crystal & space group & case & method & remark & result \\
\hline
CsSH & #87 & hole carriers & r2SCAN+SOC & - & Seebeck coefficient at 600 K and a carrier concentration of 1e+18 cm⁻³ 756 μV/K; Seebeck coefficient at 600 K and a carrier concentration of 1e+19 cm⁻³ 558 μV/K; Seebeck coefficient at 600 K and a carrier concentration of 1e+20 cm⁻³ 364 μV/K; Seebeck coefficient at 600 K and a carrier concentration of 1e+21 cm⁻³ 194 μV/K \\
Tm2Si2O7 & C2/m & holes & r2SCAN+SOC & - & Seebeck coefficient at 600 K and a carrier concentration of 1e+18 cm⁻³ 799 μV/K; Seebeck coefficient at 600 K and a carrier concentration of 1e+19 cm⁻³ 600 μV/K; Seebeck coefficient at 600 K and a carrier concentration of 1e+20 cm⁻³ 403 μV/K; Seebeck coefficient at 600 K and a carrier concentration of 1e+21 cm⁻³ 215 μV/K \\
Ag2Zn2TeO6 & #12 & electron transport & r2SCAN+SOC & - & Seebeck coefficient at 600 K and a carrier concentration of 1e+18 cm⁻³ -483 μV/K; Seebeck coefficient at 600 K and a carrier concentration of 1e+19 cm⁻³ -288 μV/K; Seebeck coefficient at 600 K and a carrier concentration of 1e+20 cm⁻³ -116 μV/K \\
Ag2GaAlO4 & #82 & hole carriers & r2SCAN+SOC & The undoped crystal's own electrons and holes change the coefficient by 10 μV/K or more up to 10¹⁸ per cm³ at 600 K and up to 10¹⁹ at 900 K, and the second set's often at heavier doping and lower temperature too. Those values, of which some even have their sign reversed, hang on the gap, and on giving electrons and holes the same relaxation time. r2SCAN usually makes a gap too narrow. HSE06 gives these bands a gap of 1.95 eV & Seebeck coefficient at 600 K and a carrier concentration of 1e+18 cm⁻³ 690 μV/K; Seebeck coefficient at 600 K and a carrier concentration of 1e+19 cm⁻³ 632 μV/K; Seebeck coefficient at 600 K and a carrier concentration of 1e+20 cm⁻³ 435 μV/K; Seebeck coefficient at 600 K and a carrier concentration of 1e+21 cm⁻³ 237 μV/K \\
SrBiO3 & #146 & hole carriers & HSE06+SOC & The holes are so heavy that they may hop rather than move in bands, which the calculation assumes & Seebeck coefficient at 600 K and a carrier concentration of 1e+18 cm⁻³ 846 μV/K; Seebeck coefficient at 600 K and a carrier concentration of 1e+19 cm⁻³ 647 μV/K; Seebeck coefficient at 600 K and a carrier concentration of 1e+20 cm⁻³ 448 μV/K; Seebeck coefficient at 600 K and a carrier concentration of 1e+21 cm⁻³ 246 μV/K \\
baylissite (K2Mg(CO3)2·4H2O) & - & electron transport & r2SCAN+SOC & - & Seebeck coefficient at 600 K and a carrier concentration of 1e+18 cm⁻³ -517 μV/K; Seebeck coefficient at 600 K and a carrier concentration of 1e+19 cm⁻³ -321 μV/K; Seebeck coefficient at 600 K and a carrier concentration of 1e+20 cm⁻³ -142 μV/K \\
BaLaCuSeS2 & Cmcm & electrons & r2SCAN+SOC & - & Seebeck coefficient at 600 K and a carrier concentration of 1e+18 cm⁻³ -549 μV/K; Seebeck coefficient at 600 K and a carrier concentration of 1e+19 cm⁻³ -352 μV/K; Seebeck coefficient at 600 K and a carrier concentration of 1e+20 cm⁻³ -166 μV/K; Seebeck coefficient at 600 K and a carrier concentration of 1e+21 cm⁻³ -44 μV/K \\
SrPdSi & #198 & electron transport & r2SCAN+SOC & The undoped crystal's own electrons and holes change the coefficient by 10 μV/K or more up to 10²¹ per cm³ at 300 K, up to 10²¹ at 600 K and up to 10²¹ at 900 K, and the second set's often at heavier doping and lower temperature too. Those values, of which some even have their sign reversed, hang on the overlap, and on giving electrons and holes the same relaxation time. HSE06 gives these bands no gap & Seebeck coefficient at 600 K and a carrier concentration of 1e+18 cm⁻³ 19 μV/K; Seebeck coefficient at 600 K and a carrier concentration of 1e+19 cm⁻³ 19 μV/K; Seebeck coefficient at 600 K and a carrier concentration of 1e+20 cm⁻³ 19 μV/K; Seebeck coefficient at 600 K and a carrier concentration of 1e+21 cm⁻³ 18 μV/K \\